{"compound": "ScCp3 adsorbed on bare Cu(111)", "system": "associative (non-dissociative) adsorption at 1.14 nm⁻²", "method": "r2SCAN+rVV10 in VASP", "remark": "this method missed its lab check; partly dissociated, with a bond stretched by over 18%", "adsorption energy (negative if bound) [eV]": -1.32}
{"compound": "amorphous mixed oxide of indium, gallium and zinc in the atomic proportions 4:2:3", "system": "O atom (bonded to 1 In and 2 Zn; 3.48 Å from the defect) at an O vacancy (charge 0; the missing O was bonded to 3 In; nearest metals In at 1.6 Å, In at 2.0 Å, In at 2.2 Å, Ga at 3.0 Å and Zn at 3.2 Å)", "method": "r2SCAN", "remark": "such values missed their lab check; a learned potential made the glass", "quadrupole coupling C_Q of ¹⁷O [MHz]": 4.50, "field-gradient asymmetry η": 0.36}
{"compound": "the gas-phase dissociation SH(OiPr)⁻ → SH⁻ + OiPr", "method": "ωB97M-V//ωB97X-D3(BJ)", "remark": "not checked against measurements", "dissociation energy at 0 K [eV]": 0.61}
{"compound": "gas-phase reaction Rh(iPr-amd)(cod) + H2 → RhH(cod) + HiPr-amd", "system": "cod: 1,5-cyclooctadiene, iPr-amd: N,N'-diisopropylacetamidinato", "method": "ωB97M-V//PBE0-D3(BJ)", "remark": "not checked against measurements", "reaction enthalpy at 298 K [kJ/mol]": 134.0, "Gibbs energy of reaction at 298 K and 1 bar [kJ/mol]": 107, "Gibbs energy of reaction at 500 K and 1 bar [kJ/mol]": 86, "Gibbs energy of reaction at 700 K and 1 bar [kJ/mol]": 67}
{"compound": "a-Al2O3 with an OH site density of 7.2 sites/nm²", "system": "reaction O-H* + Mo(NtBu)2(NMe2)2 → O-Mo(NtBu)(NHtBu)(NMe2)2* (Mo(NtBu)2(NMe2)2 = bis(tert-butylimido)bis(dimethylamido)molybdenum), A = 2.22 nm² per cell", "method": "rev-vdW-DF2//r2SCAN+rVV10", "remark": "r2SCAN+rVV10 missed its lab check on barriers; a lower path may exist; a proton moves first, over the path's highest saddle; one patch of a glass that a learned potential made; the slab has a lower form", "transition-state energy (relative to the separated reactants, after a proton's move) [eV]": -1.30, "transition-state energy of a proton's move on adsorption (relative to the separated reactants) [eV]": -1.17}
{"compound": "amorphous mixed oxide of indium, gallium and zinc in the atomic proportions 1:1:4", "system": "Zn atom (bonded to 4 O at 1.92 to 2.07 Å), quenched structure 2, no defects", "method": "HSE06 on r2SCAN geometries", "remark": "such values missed their lab check; a learned potential made the glass", "quadrupole coupling C_Q of ⁶⁷Zn [MHz]": 26.5}
{"compound": "restructured, hydroxylated h-La2O3(0001) surface bearing OH, after OH-to-F exchange at 7.5 sites per nm²", "system": "reaction OH(surface) + 1/2 F2(g) → F(surface) + 1/2 O2(g) + 1/2 H2(g), surface area of 1.20 nm² per cell", "method": "rev-vdW-DF2//r2SCAN+rVV10", "remark": "not checked against measurements", "mean reaction energy (from zero up to this coverage) [eV]": -1.07}
{"compound": "Y-doped SrTiO3 perovskite with 1 Y on Ti sites and 1 interstitial hydrogen per 8 f.u.", "system": "lowest in energy of the arrangements tried, cell shape and volume relaxed, space group P1", "method": "r2SCAN+rVV10", "remark": "not checked against measurements", "effective coordination number of Ti": 5.3, "largest displacement of Ti from its ideal site [Å]": 0.22, "mean bond length of Y [Å]": 2.190, "shortest bond of Y [Å]": 2.164, "effective coordination number of Y": 6, "largest displacement of Y from its ideal site [Å]": 0.06}